Computed values

Zn2GeSiN4 (I-4) was studied in r2SCAN, where its mean atomic volume equals 10.8 Å^3/atom.
Within r2SCAN, Lu2S3 (R-3c) is found to have a mean atomic volume of 23.7 Å^3/atom.
Within r2SCAN+U, Sr₃LaAgMn₂O₉ (#143) (remark: the magnetic order is undecided) is found to have a maximum magnetic moment on an individual atom of 2.60 Bohr magnetons, a μ_0M_s of 0.00 T and an energetic preference for ferromagnetism over the lowest-lying alternative ordering of -3 meV per magnetic atom.
NaBi3S4 (C2/m) was studied in G0W0 from r2SCAN, where its Fermi-level band narrowing in r2SCAN-based single-shot GW equals -1 %, its occupied band width W_occ (G0W0 starting from r²SCAN) equals 6.77 eV and its Fermi-level renormalisation factor Z from single-shot GW on r²SCAN equals 0.72.
Within HSE06, TaAs₄O₈F (#99) is found to have a high-frequency dielectric constant of 3.13 and a lowest optical phonon frequency at Γ of 11 cm⁻¹.
Within Boltzmann equation in r2SCAN, BeCdSi₂P₄ (#82) (temperature: 300) is found to have a mean phonon thermal conductivity at 300 K calculated with the r2SCAN functional of 20.4 W/(m·K), a lattice thermal conductivity along the least conductive direction at 300 K (BTE, r2SCAN) of 19.66 W/(m·K), a lattice thermal conductivity anisotropy ratio κ_max/κ_min at 300 K (BTE, r2SCAN) of 1.05, an average frequency-normalised phonon linewidth at 300 K (Boltzmann transport, r2SCAN) of 0.43 % and a Wigner coherence term as a fraction of the total lattice thermal conductivity at 300 K (r2SCAN, Boltzmann transport) of 0.34 %.
Within r2SCAN, Ru₄ZnSi₃ (#125) (NM calculation) is found to have an enthalpy of formation of -0.55 eV atom⁻¹.
Within HSE06, LaYSn2O7 (Imma) is found to have a calculated Eg^dir of 4.46 eV.
Within r2SCAN, ordered In₀.₅Ga₁.₅O₃ (#8) (temperature: 300, carriers: electrons, doping: 19) is found to have a μe (AMSET, 300 K, second-best axis) of 187 cm² V⁻¹ s⁻¹, a POP share of the total electron scattering rate at 300 K (pure crystal) of 92 %, an electron POP scattering rate at 300 K (undoped crystal) of 34.3 per ps, an electron mobility at n = 10¹⁹ cm⁻³ and 300 K (AMSET) of 152 cm² V⁻¹ s⁻¹, an electrical conductivity at an electron concentration of 10¹⁹ cm⁻³ and 300 K (AMSET) of 243 S/cm and a (S²σ)_max along the best-performing axis (n-type, T = 300 K, AMSET) of 3.3 μW/(cm K²).
a (111)-oriented Cu₂ZnTiTe₄ surface (#111) was studied in r2SCAN, where its surface formation energy equals 0.42 J/m^2.
Within r2SCAN, KH (potassium hydride) (#194) is found to have a magnetic moment of 0.00 Bohr magnetons per atom.
anatase-type tin(IV) oxide was studied in r2SCAN, where its calculated Eg^dir equals 2.74 eV. Measurements on SnO2 (P42/mnm) find a band gap of 3.6 eV (n-type).
Within r2SCAN, a (331)-oriented Ta₃Ru surface (#225) is found to have a surface formation energy of 2.99 J/m^2.
RbSbTeSe (#1) was studied in r2SCAN+rVV10, where its mean atomic volume equals 37.0 Å^3/atom.
Within r2SCAN, a (110)-oriented Al₂IrO₆ surface (#136) is found to have an E_vac − EF of 6.92 eV.
Within r2SCAN+rVV10, CsNbTe₂ (#194) is found to have a density of 6.55 g/cc, an E_compound − E_competing phases of 115 meV/atom and an atomization energy per atom of 3.91 eV atom⁻¹.